ωB97X-D3(BJ) run on gaseous Hf(NMe2)3(SMe)⁺, doublet, cation of: tris(dimethylamido)(methanethiolato)hafnium finished: Hirshfeld charge on the Hf atom = 0.67 e, least positive Hirshfeld charge on one dimethylamido ligand = -0.02 e, most positive Hirshfeld charge on one dimethylamido ligand = 0.40 e, Hirshfeld charge on the methanethiolato ligand = -0.05 e, Hirshfeld spin population on the Hf atom = -0.01, lowest Hirshfeld spin population on one dimethylamido ligand = 0.00